{"compound": "Be3Cu2S4", "space_group": "C2", "method": "r²SCAN", "volume per atom [Å^3/atom]": 14.7}
{"compound": "CoCuF6Na2", "space_group": "P2_1/c", "method": "r²SCAN", "maximum local magnetic moment [Bohr magnetons]": 2.53, "saturation magnetization [T]": 0.20, "energy of the lowest non-ferromagnetic order relative to the ferromagnetic state [meV per magnetic atom]": -25}
{"compound": "AsLi2Ni3O8", "space_group": "R-3", "method": "r2SCAN+U", "E_f [eV per atom]": -1.47}
{"compound": "PtInI7", "space_group": "P-1", "method": "r2SCAN+rVV10", "net magnetic moment μ [μ_B/atom]": 0.00}
{"compound": "K3Bi2", "space_group": "C2/c", "method": "r2SCAN+rVV10", "theoretical density [g/cc]": 4.40, "formation energy with respect to competing phases [meV per atom]": 20, "E_coh per atom [eV per atom]": 2.04, "Fermi-level density of states [per eV per atom]": 0.75}
{"compound": "BiPb2Rh3", "space_group": "P-62m", "method": "r²SCAN", "volume per atom [Å^3/atom]": 21.1}
{"compound": "F2Pb", "space_group": "I-42m", "method": "r2SCAN+rVV10", "net magnetic moment μ [μ_B/atom]": 0.00}
{"compound": "Ge2I6Os", "space_group": "C2/m", "method": "r2SCAN+rVV10", "volume per atom [Å^3/atom]": 33.9}
{"compound": "CuO", "space_group": "P4_2/mmc", "method": "GGA-PBE", "theoretical density [g/cc]": 5.90, "formation energy with respect to competing phases [meV per atom]": -72, "E_coh per atom [eV per atom]": 3.89, "Fermi-level density of states [per eV per atom]": 0.55, "measured": "CuO (C2/c): density = 6.4 g/cm³ (293 to 298 K), cohesive energy = 744.8 kJ/mol (standard enthalpy of atomisation at 298 K)"}
{"compound": "Cu2S4Sn", "space_group": "R-3m", "method": "GGA-PBE", "theoretical density [g/cc]": 4.45, "formation energy with respect to competing phases [meV per atom]": 27, "E_coh per atom [eV per atom]": 3.50, "Fermi-level density of states [per eV per atom]": 0.28}
{"compound": "FLi7N2", "space_group": "Cmmm", "method": "r²SCAN", "theoretical density [g/cc]": 1.54, "E_coh per atom [eV per atom]": 2.98}
{"compound": "Ni3SiW2", "space_group": "R-3m", "method": "GGA-PBE", "net magnetic moment μ [μ_B/atom]": 0.00}